Computed values

1. Ca3S2Se in P-6m2: SCAN heat of formation -2.3 eV/atom
2. tetragonal Ca1 O6 Sn1 Ti2 in P4mm, #99: PBEsol heat of formation -2.8 eV/atom
3. hexagonal As1 B1 in P63/mmc, #194: rev-vdW-DF2 heat of formation 0.4 eV/atom
4. SiC in Pmma: PBE heat of formation 0.5 eV/atom [expt.: SiC (phase not stated): formation enthalpy = -65.3 kJ/mol (298 K)]